LDA gives a 4-layer stack of H-MoTe2 in AbA BcB CaC AbA stacking (notation starts at the bottom, capitals mark anions, subject to a perpendicular field D/ε0, positive when directed upward, structure kept fixed, step is the potential change from the lower vacuum to the upper, net of the bare applied-field drop) (remark: not checked against measurements) a potential step under an external out-of-plane electric field of -2 V/nm of -5276.1 mV, a potential step under an external out-of-plane electric field of -1 V/nm of -2742.3 mV, a potential step under an external out-of-plane electric field of -0.4 V/nm of -1222.4 mV, a potential step under an external out-of-plane electric field of 0 V/nm of -209.0 mV, a potential step under an external out-of-plane electric field of 0.4 V/nm of 804.3 mV and a potential step under an external out-of-plane electric field of 1 V/nm of 2324.0 mV. r²SCAN+rVV10 predicts that 3L-WSe2 in the AbA-BcB-AbA configuration (notation starts at the bottom, capitals mark anions, subject to a perpendicular field D/ε0, positive when directed upward, structure kept fixed, step is the potential change from the lower vacuum to the upper, net of the bare applied-field drop) (remark: not checked against measurements) has a potential step under an external out-of-plane electric field of -2 V/nm of -3328.0 mV, a potential step under an external out-of-plane electric field of -1 V/nm of -1663.5 mV, a potential step under an external out-of-plane electric field of -0.4 V/nm of -665.4 mV, a potential step under an external out-of-plane electric field of 0 V/nm of 0.0 mV, a potential step under an external out-of-plane electric field of 0.4 V/nm of 665.4 mV and a potential step under an external out-of-plane electric field of 1 V/nm of 1663.5 mV.